With r²SCAN, we obtain for tetragonal Mn2Al (space group I4/mmm, #139) a lattice constant a of 2.774 Å and a lattice constant c of 8.801 Å.

Calculations on tetragonal VPd5Au2 (space group I4/mmm, #139) with GGA-PBEsol yield a lattice constant a of 3.935 Å, a lattice constant c of 15.40 Å, a density of 13.61 g/cm³, a mean distance to the nearest neighbour of 2.693 Å and a shortest distance between two atoms of 2.663 Å.

Calculations on tetragonal Sc3Pt2In (space group P4/mmm, #123) with r²SCAN yield a lattice constant a of 3.324 Å, a lattice constant c of 10.52 Å, a density of 9.142 g/cm³, a mean distance to the nearest neighbour of 2.873 Å and a shortest distance between two atoms of 2.808 Å.

Calculations on a Mg dopant on an Al site (site 2 of 4) in kyanite (Al2SiO5) (space group P-1, #2) (sublattice concentration 1/8) with r²SCAN yield a lattice constant a of 5.618 Å, a lattice constant b of 7.156 Å, a lattice constant c of 7.900 Å, a mean distance from the doped site to its 6 nearest neighbours of 2.025 Å and a change in volume per atom of 1.847 %.

Calculations on trigonal Ti2N (space group P-3m1, #164) with r²SCAN yield a lattice constant a of 2.991 Å and a lattice constant c of 4.779 Å.

Calculations on Cu substituting for Hg in Cd2Hg2SeTe3 (space group Pmm2) (1 in 8) with r²SCAN yield a lattice constant a of 4.522 Å, a lattice constant b of 9.072 Å, a lattice constant c of 6.414 Å, a mean distance from the doped site to its 4 nearest neighbours of 2.547 Å and a change in volume per atom of -2.438 %.

With r²SCAN, we obtain for a Zn dopant on a Mg site in tetragonal MgBeSn2P4 (space group I-4, #82) (sublattice concentration 1/4) a lattice constant a of 5.590 Å, a lattice constant c of 11.27 Å, a mean distance from the doped site to its 4 nearest neighbours of 2.392 Å and a change in volume per atom of -1.262 %.

With r²SCAN, we obtain for a Fe dopant on an Ir site in tetragonal HfIrRhSn (space group I-4m2, #119) (x_Fe = 12.5%) a lattice constant a of 4.228 Å, a lattice constant c of 7.460 Å, a mean distance from the doped site to its 12 nearest neighbours of 2.845 Å and a change in volume per atom of -0.679 %.

Calculations on a Pb dopant on an Ag site (5-fold site) in trigonal Ag2HPO4 (space group P3112, #151) (sublattice concentration 1/6) with r²SCAN yield a lattice constant a of 6.544 Å, a lattice constant c of 8.325 Å, a mean distance from the doped site to its 2 nearest neighbours of 2.372 Å and a change in volume per atom of 3.765 %.

With GGA-PBEsol, we obtain for a (101) film of Y3Rh2Sn (about 10 Å thick (on the ordered crystal's own axes)) a lattice constant a of 3.386 Å, a lattice constant b of 11.74 Å, a mean distance to the nearest neighbour of 2.837 Å and a height between the outermost atoms of 8.006 Å.

Calculations on a Sn dopant on a Sb site in double perovskite Ba2ScSbO6 (sublattice concentration 1/4) with r²SCAN yield a lattice constant a of 8.247 Å, a mean distance from the doped site to its 6 nearest neighbours of 2.064 Å and a change in volume per atom of 0.964 %.

With GGA-PBEsol, we obtain for Fe3CoP4 (space group Pm) a lattice constant a of 5.022 Å, a lattice constant b of 3.109 Å and a lattice constant c of 5.617 Å.

With r²SCAN, we obtain for tetragonal HgCr2Se4 (space group I41/amd, #141) a lattice constant a of 7.657 Å and a lattice constant c of 10.82 Å.

Calculations on Y2Cu2Ga (space group C2/c) with r²SCAN yield a lattice constant a of 9.427 Å, a lattice constant b of 5.476 Å, a lattice constant c of 7.783 Å, a density of 6.369 g/cm³, a mean distance to the nearest neighbour of 2.671 Å and a β of the conventional cell of 103.5 °.

Calculations on a Cu dopant on a Ni site in hexagonal NiFe (space group P63/mmc, #194) (sublattice concentration 1/18) with GGA-PBEsol yield a lattice constant a of 2.480 Å, a lattice constant c of 8.109 Å, a mean distance from the doped site to its 12 nearest neighbours of 2.491 Å and a change in volume per atom of 0.317 %.

Calculations on FrK2H3 (space group P-3m1) with HSE yield a lattice constant a of 4.203 Å, a lattice constant c of 10.40 Å, a density of 3.175 g/cm³, a mean distance to the nearest neighbour of 2.942 Å and a shortest distance between two atoms of 2.897 Å.